cubic diamond (C), Mg–Sn defect pair (Mg_C–Sn_C), charge -1, spin 1/2, about C1 symmetry, nucleus: C with 3 C at 1.49 to 1.53 Å and 1 Mg at 2.00 Å, 2.14 Å from the atom with the most spin
functional: HSE06
smallest-magnitude principal value of the ¹³C hyperfine tensor: 139 MHz
principal ¹³C hyperfine coupling constant of intermediate magnitude: 140 MHz
largest-magnitude principal value of the ¹³C hyperfine tensor: 246 MHz
core-polarization correction to the ¹³C Fermi-contact hyperfine coupling: -41.0 MHz

Cl/NiSi(111) (Ni/Si termination, H precoverage 2.6 nm⁻²), cell cross-section 1.16 nm^2
functional: RPBE//rev-vdW-DF2
remark: the same calculation in rev-vdW-DF2 missed its lab check on clean surfaces; the layer rearranges into a higher form than its reference, and a lower one may exist
adsorption energy E_ads (negative = bound): -3.03 eV
change in adsorption energy relative to the clean surface (positive = weaker binding): 0.42 eV